Neutral Pt on the Fe site (next to 5 Ni and 7 Pt) in monoclinic Fe3Ni4PdPt4 in #6 (24-atom supercell) was studied in r2SCAN meta-GGA, where its mean density of states in a window of roughly ±0.4 eV centred on EF equals 0.703 states/eV per atom, its near-EF spin polarization equals -50.45 %, its total magnetic moment per cell equals 27.09 Bohr magnetons and its maximum site-projected spin moment equals 3.425 Bohr magnetons.
tetragonal Co4Ge6Hf in #121 was studied in GGA-PBEsol, where its mean density of states in a window of roughly ±0.4 eV centred on EF equals 0.524 states/eV per atom.
Bi substituting for Sb in orthorhombic Au2SbSr2 in #71 (16.7% Bi substitution) was studied in r2SCAN meta-GGA, where its mean density of states in a window of roughly ±0.4 eV centred on EF equals 0.417 states/eV per atom.
Within HSE06 hybrid DFT, the neutral Se vacancy (site 2 of 2) in rhombohedral PPt3Se4Y8 in #166 (32-atom supercell) is found to have a mean density of states in a window of roughly ±0.4 eV centred on EF of 0.570 states/eV per atom.
beta-molybdenum digermanide in #139 was studied in r2SCAN+SOC, where its mean density of states in a window of roughly ±0.4 eV centred on EF equals 0.200 states/eV per atom.
tetragonal IrTa in #141 was studied in vdW-DF-cx, where its mean density of states in a window of roughly ±0.4 eV centred on EF equals 0.600 states/eV per atom.
Ru substituting for Ir in tetragonal AgIrSc2 in #123 (1 out of 8) was studied in r2SCAN meta-GGA, where its mean density of states in a window of roughly ±0.4 eV centred on EF equals 0.563 states/eV per atom.
Within HSE12, Mn substituting for Fe in Fe4PtPd in F-43m (1 in 16) is found to have a mean density of states in a window of roughly ±0.4 eV centred on EF of 0.279 states/eV per atom, a near-EF spin polarization of -29.35 %, a total magnetic moment per cell of 50.25 Bohr magnetons and a maximum site-projected spin moment of 3.809 Bohr magnetons.
hexagonal Mg3Rh2Sc3 in #189 was studied in GGA-PBEsol, where its mean density of states in a window of roughly ±0.4 eV centred on EF equals 0.740 states/eV per atom.
trigonal C8Mo2Si3Ti3 in #156 was studied in HISS, where its mean density of states in a window of roughly ±0.4 eV centred on EF equals 0.223 states/eV per atom.
tetragonal As8Cd4Ge3Sn in #119 was studied in r2SCAN meta-GGA, where its mean density of states in a window of roughly ±0.4 eV centred on EF equals 0.174 states/eV per atom and its enthalpy of mixing ΔH_mix from the P-4m2 end members CdGeAs2 and CdSnAs2 equals 4.834 meV/atom.
Neutral H in an interstitial position in cubic TeZr7 in #225 (32-atom supercell) was studied in GGA-PBEsol, where its mean density of states in a window of roughly ±0.4 eV centred on EF equals 1.117 states/eV per atom.
A neutral Ni vacancy (next to 10 Ni and 2 Ti) in TiNi7 in Fm-3m (32-atom cell) was studied in GGA-PBEsol, where its mean density of states in a window of roughly ±0.4 eV centred on EF equals 1.380 states/eV per atom, its near-EF spin polarization equals -15.62 %, its total magnetic moment per cell equals 4.509 Bohr magnetons and its maximum site-projected spin moment equals 0.363 Bohr magnetons.
In substituting for Al (site 4 of 6) in AgCu3Al6 in P3m1 (1 in 24) was studied in r2SCAN+SOC, where its mean density of states in a window of roughly ±0.4 eV centred on EF equals 0.246 states/eV per atom.
Y8SnSb3Te4 in R-3m was studied in TM, where its mean density of states in a window of roughly ±0.4 eV centred on EF equals 0.359 states/eV per atom.
Within GGA-PBEsol, the neutral Mg vacancy in tetragonal LaMgSi2 in #141 (32-atom supercell) is found to have a mean density of states in a window of roughly ±0.4 eV centred on EF of 0.320 states/eV per atom.
Within GGA-PBEsol, a neutral Al-on-Ag antisite (site 5 of 5) in Ag12Zn3Al in P4/mmm (32-atom cell) is found to have a mean density of states in a window of roughly ±0.4 eV centred on EF of 0.275 states/eV per atom.
A neutral Ag-on-Cl antisite in Cs2AgPbCl6 in I4/m (40-atom cell) was studied in r2SCAN+rVV10, where its mean density of states in a window of roughly ±0.4 eV centred on EF equals 0.144 states/eV per atom.
A neutral Cr-on-Ir antisite (site 3 of 4) in Cr2Ir9Ni in P4/mmm (48-atom cell) was studied in r2SCAN meta-GGA (remark: doubtful), where its mean density of states in a window of roughly ±0.4 eV centred on EF equals 0.828 states/eV per atom, its near-EF spin polarization equals 20.60 %, its total magnetic moment per cell equals 7.325 Bohr magnetons and its maximum site-projected spin moment equals 2.463 Bohr magnetons.
The neutral Ca vacancy in cubic Au7Ca in #225 (32-atom supercell) was studied in HSE06 hybrid DFT, where its mean density of states in a window of roughly ±0.4 eV centred on EF equals 0.299 states/eV per atom.
rock-salt TaC in Fm-3m was studied in AM05, where its mean density of states in a window of roughly ±0.4 eV centred on EF equals 0.318 states/eV per atom.
Within r2SCAN meta-GGA, In substituting for Zn in monoclinic Al3Zn in #12 (1 out of 9) is found to have a mean density of states in a window of roughly ±0.4 eV centred on EF of 0.346 states/eV per atom.
hexagonal Mo6P4Zr in #187 was studied in r2SCAN meta-GGA, where its mean density of states in a window of roughly ±0.4 eV centred on EF equals 0.650 states/eV per atom.
trigonal Gd2In3Yb in #164 was studied in HSE06 hybrid DFT, where its mean density of states in a window of roughly ±0.4 eV centred on EF equals 0.436 states/eV per atom, its near-EF spin polarization equals 0.51 % and its maximum site-projected spin moment equals 7.214 Bohr magnetons.
Within HISS, La substituting for Ca in cubic Ba7Ca in #225 (1 out of 4) is found to have a mean density of states in a window of roughly ±0.4 eV centred on EF of 1.463 states/eV per atom.
Within r2SCAN meta-GGA, Nb substituting for Zr in Hf3ZrRh2 in P4mm (1 in 4) is found to have a mean density of states in a window of roughly ±0.4 eV centred on EF of 0.681 states/eV per atom.
tetragonal GeMoSi in #123 was studied in GGA-PBEsol, where its mean density of states in a window of roughly ±0.4 eV centred on EF equals 0.190 states/eV per atom.
Within r2SCAN meta-GGA, Ge substituting for Ta (13-fold site) in tetragonal SeTa2 in #129 (12.5% Ge substitution) is found to have a mean density of states in a window of roughly ±0.4 eV centred on EF of 0.488 states/eV per atom.
Within vdW-DF3-opt1, δ-WN in P-6m2 is found to have a mean density of states in a window of roughly ±0.4 eV centred on EF of 0.523 states/eV per atom.
Within r2SCAN meta-GGA, ZrTi2Ni9 in C2/m is found to have a mean density of states in a window of roughly ±0.4 eV centred on EF of 0.308 states/eV per atom.
tetragonal In6Ir in #123 was studied in GGA-PBEsol, where its mean density of states in a window of roughly ±0.4 eV centred on EF equals 0.463 states/eV per atom.
Within HSE06 hybrid DFT, Pt3ZnPbSb in Amm2 is found to have a mean density of states in a window of roughly ±0.4 eV centred on EF of 0.276 states/eV per atom and an enthalpy of mixing ΔH_mix from the Cmcm end members Pt3ZnSb2 and Pt3ZnPb2 of 0.678 meV/atom.